Computed values

Task: estimate the PBEsol result for ZrNbSiC (P-6m2).
Answer: ΔHf -0.75 eV/atom

Q: What does PBEsol give for CaZnOTe (P63mc)?
A: The computed minimum vertical band gap is 1.556 eV.

Task: estimate the HSE06 result for TiIn (P4/mmm) (keeping the TiAl lattice).
Answer: DOS within ~0.2 eV of EF 0.437 states/eV per atom and average Fermi velocity 5.882 10⁵ m/s

Task: estimate the PBEsol result for Ga2AlB3N2P4 (Cm).
Answer: lowest zone-centre optic mode frequency (negative when imaginary) 78.04 cm⁻¹

Task: estimate the r2SCAN+D3(BJ) result for LaSb2O4Br (P4/mmm).
Answer: computed Eg 0.84 eV

Task: estimate the PBEsol result for Cd2SnSiAs4 (I-4) (remark: doubtful: the gap is so narrow that the bands may be crossed or inverted).
Answer: computed minimum vertical band gap 0.104 eV

Q: What does HSE06 give for CoPt3 (Pm-3m) (biaxial ε∥ = -1.5%, (001) plane)?
A: The lowest zone-centre optic mode frequency (negative when imaginary) is 110.0 cm⁻¹.

Q: What does PBEsol give for Mg2HgZnTe4 (P3m1)?
A: The bulk elastic modulus is 40 GPa.

Q: What does PET-OMat-S (machine-learned potential) give for LaTaN2Se (P4mm)?
A: The bulk elastic modulus is 103 GPa.

Q: What does r2SCAN+D3(BJ) give for HfTiSe2Te2 (P2/m) (+1% uniaxial strain along [010])?
A: The volume is 26.6 Å³ per atom.

Q: What does SevenNet-0 (machine-learned potential) give for LuAu5 (F-43m)?
A: The ΔHf is -0.41 eV/atom.

Task: estimate the LDA result for InYO2 (R-3m) (remark: without LO-TO splitting).
Answer: highest phonon wavenumber at q = 0 (without LO–TO splitting) 583 cm⁻¹

Q: What does rev-vdW-DF2 give for K2Li2SnSe4 (C2/m)?
A: The ΔHf is -0.98 eV/atom.

Q: What does PET-MAD-S 1.6 (machine-learned potential) give for TiIrRhSn (I-4m2)?
A: The Γ-point frequency of the computational cell's topmost phonon branch is 291.0 cm⁻¹ and the mixing enthalpy with respect to I4/mmm TiRh2Sn and I4/mmm TiIr2Sn is -2.721 meV/atom.

Q: What does SCAN give for ScAgS2 (P-421m) (keeping the ScAgSe2 lattice)?
A: The computed Eg is 1.14 eV.

Task: estimate the PBEsol result for Y4BNS2 (P2/m).
Answer: elastic-constant Debye temperature TD 474.7 K

Task: estimate the HSE06 result for Rb2LiIrI6 (P-3m1).
Answer: computed minimum vertical band gap 2.828 eV

Task: estimate the PET-OMat-S (machine-learned potential) result for Li2TlAsBr6 (R-3).
Answer: C44 4.99 GPa, Voigt-Reuss-Hill Poisson ratio ν_VRH 0.280, longitudinal wave velocity of the polycrystalline aggregate 2.402 km s⁻¹, polycrystalline transverse sound velocity 1.327 km s⁻¹ and elastic-constant Debye temperature TD 138.6 K

Task: estimate the r2SCAN+D3(BJ) result for HfPt4Se9Te (P3m1) (biaxial ε∥ = +1.6%, (0001) plane).
Answer: out-of-plane strain ε⊥ for the (0001) orientation -2.640 %

Task: estimate the RPA@r2SCAN result for TaRu2 (I4/mmm).
Answer: ΔHf -0.07 eV/atom

Task: estimate the GAM result for AuBiTe2 (R-3m).
Answer: DOS within ~0.2 eV of EF 0.357 states/eV per atom, average Fermi velocity 5.822 10⁵ m/s, C11 46.45 GPa, C12 38.72 GPa, C13 27.01 GPa and C33 54.55 GPa

Q: What does HSE06 give for CuHg2GaSe4 (I-4)?
A: The computed Eg is 0.47 eV.

Q: What does HSE06 give for ZrPt6Si4 (P-6m2) (remark: doubtful: the average over energy may be far from the value at the Fermi level itself, and can even change the other way)?
A: The DOS within ~0.4 eV of EF is 0.255 states/eV per atom.

Q: What does MACE-MPA-0 (machine-learned potential) give for Ca2AgAuO4 (C2/m)?
A: The lowest zone-centre optic mode frequency (negative when imaginary) is 68.78 cm⁻¹.

Task: estimate the r2SCAN+SOC result for InSnI2Br (Cm).
Answer: ΔHf -0.72 eV/atom

Task: estimate the HSEsol result for Sc2HfGa (P4/mmm).
Answer: volume 20.6 Å³ per atom

Task: estimate the HSE12s result for VMo2CrO6 (R3) (pressurized to 8 GPa).
Answer: DOS within ~0.2 eV of EF 0.311 states/eV per atom

Q: What does LDA give for MgRuIn (Pmmm)?
A: The volume is 19.5 Å³ per atom.

Q: What does PBE0 give for Ba4N2HCl (R-3m) (keeping the Sr4N2HCl lattice)?
A: The lowest zone-centre optic mode frequency (negative when imaginary) is 40.66 cm⁻¹.

Q: What does PBEsol+DMFT give for MnCuPtAu (Pmmm) (keeping the MnIrPtAu lattice)?
A: The maximum PM-phase persistent d-shell moment is 4.026 μB and the largest instantaneous d-shell magnetic moment is 4.105 μB.

Q: What does rVV10 give for HfSn4S6Se4 (P3m1) (biaxial ε∥ = -1.5%, (0001) plane)?
A: The lowest zone-centre optic mode frequency (negative when imaginary) is 13.14 cm⁻¹.

Task: estimate the PBEsol result for AlGaPBi (Cc).
Answer: computed Eg 0.47 eV